Computed values

Crystal & Symmetry & Theory & Remark & Mixing enthalpy with respect to Pbcn GeO$_2$ and Pbcn SiO$_2$ [meV atom⁻¹] \\
\hline
ordered Si$_{0.75}$Ge$_{0.25}$O$_2$ & P2, no. 3 & HSE06 & doubtful: it includes the strain energy of another functional's geometry & 13.68 \\